First-principles data

Within PBE, CoIr₇Sc₄ [C2/m] (+2.4% uniaxial strain along [001], other dimensions held) (remark: doubtful: it includes the strain energy of another functional's geometry) is found to have an elastic strain energy of -5.387 meV atom⁻¹.
Within PBE+U, Mn₄KSbO₇ [Cmc2₁] is found to have a cell parameter a of 6.423 Å, a b lattice parameter of 11.01 Å and a c-axis lattice parameter of 10.36 Å.
ordered SrBr₁.₅I₀.₅ [P6̄m2] (+2.25% biaxial strain in the (10-10) plane, other dimensions held) was studied in HSE06@PBE, where its computed direct band gap equals 3.982 eV.
Within HSE06@PBE, a 2D sheet of MoSeTe (+3% uniaxial strain along a shortest lattice vector, other dimensions held) (remark: doubtful) is found to have an electron affinity of 3.3 eV.